Simulation summary

crystal & space group & theory & result \\
\hline
FeCu3 & P-6m2 & r²SCAN & field gradient Vzz (Fe) 5.38 ×10²¹ V/m²; field gradient's asymmetry (Fe) 0.00 \\
Mn(SeO4)2 & C2/m & r2SCAN+rVV10 & electrons per atom (filled shells, Mn 3d) 4.8; band centre from the valence band top (filled shells, Mn 3d) -3.00 eV; electrons per atom (filled shells, Se 4p) 1.5; band centre from the valence band top (filled shells, Se 4p) -5.23 eV; electrons per atom (filled shells, O 2p) 4.7; band centre from the valence band top (filled shells, O 2p) -2.29 eV \\